crystal & space group & system & theory & remark & result \\
\hline
Si(110), with one H on each top Si atom & - & etch step (*Si)(*SiH)2SiH + NF2(g) → (*Si)(*SiH)2Si• + NHF2(g) (NF2• taking H), 1.25 nm² cell & HSE06-D3(BJ)//r2SCAN+rVV10 with a ωB97M-V cluster correction & not checked against measurements & adsorption energy before reaction (negative if bound) -0.11 eV; reaction energy (from the separated reactants to the separated products) 0.14 eV; reaction energy (from the separated reactants to the adsorbed products, before desorption) -0.03 eV; desorption energy of the gaseous product 0.18 eV \\
HfO2 & Pca21 & pair made of C at the O position and C at the O position, charge +1, spin 1/2, on the O site with 4 Hf at a mean 2.18 Å and the O site with 4 Hf at a mean 2.18 Å, about C1 symmetry, nucleus: Hf with 6 O at 2.02 to 2.26 Å and 1 C at 2.43 Å, 2.43 Å from the atom with the most spin & DD-PBE0 on HSE06 geometries & the electron may be partly the host's own & net spin on the atom (in its Voronoi cell) 0.007 electrons \\
bare Ge(100), with buckled dimers (p(2×2)) & - & band of the symmetric N-C stretch of CH3 bonded to N (one mode per cell) at the reacting site after the step SiMe3(NMe2) → SiMe3* + NMe2*, 1.3 nm² cell & rev-vdW-DF2 & not checked against measurements; the product may have lower forms & infrared intensity (per cell, field normal to the surface) 13 km/mol \\
tetragonal P42/nmc Hf0.5Zr0.5O2 with La and P substituting 9.38% and 9.38% of the cations, respectively & - & stress-free, one quasi-random Hf13Zr13La3P3O64 cell & r2SCAN+rVV10 & not checked against measurements; the tetragonal cell is distorted, and is tetragonal only on average & Hill bulk modulus 184 GPa; Hill shear modulus 38 GPa \\
Al3Nb & I4/mmm & S at a vacancy trap on the Al sublattice, the lowest of the inequivalent Al sites, S next to 4 Nb and 8 Al, including the vacancy's formation, S taken from H2S with release of H2, removed Al referred to the pure element & PBEsol on rescaled r2SCAN geometries & not checked against measurements & solution energy (without zero-point energy) 1.65 eV; solution energy (with zero-point energy from r2SCAN) 1.55 eV \\
Mg3CdTe4 & P-43m & Ca on Mg's site, an ordered alloy & DD-RSH-CAM & spin-orbit coupling matters here, and is left out; a charge may not be stable & transition level above valence band (+2/0) 0.01 eV; transition level below conduction band (+2/0) 3.35 eV \\
a-SiO2-coated a-InGaZnO4 (model structure 2) & - & O vacancy with added H (charge +1; 1.0 Å into the amorphous InGaZnO4 from the interface; nearest its centre are H at 0.0 Å, In at 1.9 Å and In at 2.1 Å) in a stack & PBEsol on HSE06 geometries & atoms' shifts narrowly missed their lab check; one small model of the interface; includes a wider rearrangement of the stack & initial-state In 3d binding-energy shift caused by the defect (one atom 1.9 Å from the defect's centre) 0.55 eV; initial-state In 3d binding-energy shift caused by the defect (one atom 2.1 Å from the defect's centre) 0.99 eV; initial-state O 1s binding-energy shift caused by the defect (one atom 2.5 Å from the defect's centre) 0.22 eV; initial-state O 1s binding-energy shift caused by the defect (one atom 2.6 Å from the defect's centre) 2.40 eV; initial-state Si 2p binding-energy shift caused by the defect (one atom 2.8 Å from the defect's centre) 0.70 eV; initial-state O 1s binding-energy shift caused by the defect (one atom 2.8 Å from the defect's centre, the 3rd highest in value of 3 sorts there) 0.29 eV \\
Cl2 adsorbed on GaN(0001), with OH on three in four of the top Ga atoms and H2O on the rest & - & coverage 0.95 per nm², intact & ωB97M-V//r2SCAN+rVV10 & not checked against measurements; the slab has an unscreened polarization field; the surface is metastable, as it has a lower form & adsorption energy (negative if bound) -0.17 eV \\
clean (110) surface of tungsten & - & O atom (bonded to C, and to W of the surface) of intact adsorbed RuCpEt(CO)2, coverage 0.88 per nm² & RPBE ΔSCF on r2SCAN+rVV10 geometries & its lab check passed, but had no case like this & core-level O 1s binding energy (from the Fermi level, calibrated to one measured line) 530.91 eV \\
P at the Σ5 (001) twist boundary in face-centred cubic Rh & - & substituting for Rh 1.1 Å from the boundary plane, one solute atom per 0.72 nm² & r2SCAN & this method missed its lab check & segregation energy from a substitutional site in bulk Rh (negative if bound) -1.25 eV \\
(110) face of bare tantalum & - & ordered monolayer of the thiol C12H23F3S (R-SH → RS* + ½ H2, R = 12,12,12-trifluorododecyl), 3.26 molecules per nm², 1 per cell & BEEF-vdW on rev-vdW-DF2 geometries & not checked against measurements & reaction energy per molecule (from the uncoated surface and the gas, negative if favourable) -3.59 eV; work function of the uncoated surface 5.00 eV \\
bare Al(111) & - & ordered monolayer of the carboxylic acid C12H24O3 (R-COOH → RCOO* + ½ H2, R = 11-hydroxyundecyl) & r2SCAN+rVV10 on rev-vdW-DF2 geometries & not checked against measurements; a thicker slab binds a little more weakly; a small difference, which magnifies errors & reaction energy per added molecule (on going from 3.63 to 4.15 per nm², negative if favourable) -2.5 eV; reaction energy per added molecule (on going from 4.15 to 4.84 per nm², negative if favourable) -3.0 eV \\
In-Ga-Zn oxide (amorphous, 3:1:1 metal atomic ratio) & - & In atom (bonded to 4 O; to 5 O without the defect; 2.74 Å from the defect) at an O vacancy (charge +2; the missing O was bonded to 2 In, 1 Ga and 1 Zn; nearest metals Zn at 2.3 Å, In at 2.5 Å, In at 2.7 Å, Ga at 2.9 Å and In at 3.1 Å) & LAK on r2SCAN geometries & such values missed their lab check, which had only other elements; a learned potential made the glass & quadrupole coupling C_Q of ¹¹⁵In -317 MHz \\
amorphous Al2O3 between Mo(110) electrodes & - & Al atom (bonded to 4 O at 1.75 to 1.82 Å; 3.1 Å into the amorphous Al2O3 from the electrode's outer plane) in a stack & r2SCAN & one small model of the interface; the stack has a lower, rebuilt form & Bader charge of Al (ground state) 2.59 e; gain of electrons on the atom with a core hole (in the bands within about 1 eV of the Fermi level) 0.00 \\
rutile SnO2 & - & Fe at the Sn position, charge -1, 5 unpaired electrons, no free-carrier scattering, 1e20 defects/cm³, averaged over directions & r2SCAN + T-matrix and Boltzmann transport & this method missed its lab check on dopants that give free carriers; the defect's scattering is probably a little low; leaves out scattering by the defect's spin or reorientation & reduction of the lattice thermal conductivity at 300 K 8.1 %; added thermal resistivity at 300 K 1.9 m K/kW \\
4H-SiC(0001), with one OH on each top Si atom & - & band of the torsion of CH3 bonded to Si (mixed with the skeletal bend at Si bonded to three C and O; 2 modes per cell) at the reacting site after the step O-H* + SiMe3(NMe2) → O-SiMe3* + HNMe2, 1.0 nm² cell & rev-vdW-DF2 & an idealized termination; the product may have lower forms; less sure, as it couples to atoms that were held & harmonic wavenumber (intensity-weighted mean) 296 cm-1 \\
the aqueous cleavage of the Si-N bond of Si(OH)3-NH2 (a cluster model of silicon nitride) by HF2⁻ & - & no further explicit waters, etchant at 1 mol/L, associative path & ωB97M-V/SMD//B3LYP-D4 & this method missed its lab check; with so few waters the separated reactants lie too high, so the etchant seems too reactive & Gibbs energy of the reactant complex relative to the separated reactants (25 °C) -3.1 kJ/mol; Gibbs energy of the first transition state relative to the separated reactants (Si-F forms, 25 °C) 34.6 kJ/mol; Gibbs energy of the first intermediate relative to the separated reactants (adduct, 25 °C) 11.6 kJ/mol; Gibbs energy of the second transition state relative to the separated reactants (H transfer, 25 °C) 45.2 kJ/mol; Gibbs energy of the second intermediate relative to the separated reactants (adduct, 25 °C) -17.5 kJ/mol; Gibbs energy of the third transition state relative to the separated reactants (Si-N breaks, 25 °C) -6.6 kJ/mol \\
elementary step CoCl2* + SiI3* → CoCl* + SiClI3* on Co/Si-terminated CoSi2(110) & - & - & r2SCAN+rVV10//rev-vdW-DF2 & this method puts whole depositions too far uphill & reaction energy (each species adsorbed separately) 0.26 eV \\
Zr & P63/mmc & substitutional Nb & RPBE on r2SCAN geometries & not checked against measurements & solution energy (against bulk Nb) 0.63 eV \\
α-quartz GeO2 & P3121 & vacancy of Ge next to interstitial H, charge -1, C1 symmetry, local vibrational mode: the 3rd highest of 5, mostly of atoms other than the defect's H and O, in a phonon gap & PBEsol at r2SCAN's lattice & its lab check passed, but had no case like this & harmonic wavenumber (72-site cell, one k-point) 770 cm-1 \\
Mo-site-doped 2H-MoS2 (P63/mmc) with an atomic ratio Re/(Mo + Re) of 4.17% (7.7×10²⁰ cm⁻³) & - & bulk layered crystal, periodic array of neutral dopants, at the undoped r2SCAN+rVV10 lattice & r2SCAN+rVV10 & not checked against measurements; rough, as the carriers share unlike valleys & mean linear lattice strain if the cell were freed -0.062 %; lattice strain along c if the cell were freed -0.206 %; lattice strain perpendicular to c if the cell were freed 0.010 %; linear lattice strain per dopant density -0.81 Å³; calculated change in the band gap from the dopants' lattice strain alone -0.011 eV \\
clean InAs(001)-β2(2×4) & - & neutral Si atom on In's site, 2.96 nm² cell & HSE06-D3(BJ)//r2SCAN+rVV10 & r2SCAN+rVV10 missed its lab check; its electronic state is in doubt & segregation energy from the sixth atomic layer to the second atomic layer (a fourfold site) (negative if favourable) -0.13 eV; segregation energy from the sixth atomic layer to the second atomic layer (a threefold site) (negative if favourable) -0.03 eV; segregation energy from the sixth atomic layer to the fourth atomic layer (negative if favourable) -0.11 eV \\
AbC CbA-derived ZrSSe/SnS2 bilayer with the upper ZrSSe layer translated by 5/6 of the long diagonal, S-Zr-Se from the bottom & - & sites lettered from the bottom, anions in capitals, strained to a common lattice, AbC AcB is at 1/3 & r2SCAN+rVV10 & not checked against measurements & energy relative to AbC AcB stacking 35.43 meV per unit cell; interlayer spacing between the facing atomic planes 3.386 Å; electrostatic potential step (vacuum above minus below) -105.8 mV \\
wurtzite AlN & P63mc & pair made of Ga at the Al position and a N self-interstitial, charge +1, spin 1, about Cs symmetry, nucleus: Al with 4 N at 1.86 to 1.90 Å, 5.28 Å from the atom with the most spin, mean of 2 alike & PBEsol on HSE06 geometries & the isotropic part lacks core polarization & isotropic ²⁷Al hyperfine coupling a 6.33 MHz; axial ²⁷Al hyperfine coupling b (A∥ = a + 2b) 0.58 MHz \\